DFT results

Compound  Symmetry  Theory  Volume per atom [Å³ per atom]
monoclinic C2CdN2S2  P21/c  DFT-r2SCAN  20.0